According to WC, the Nb_Mg defect in wurtzite MgTe (space group P6₃mc) (1 in 24) has a total spin moment per cell of 3 μ_B and a largest atomic spin magnetic moment of 2.341 μ_B.
At the DFT (PBEsol) level, the Na_Sr defect in antiferrodistortive SrTiO₃ (1 in 8) (remark: doubtful) shows a total spin moment per cell of 0.400 μ_B and a largest atomic spin magnetic moment of 0.023 μ_B.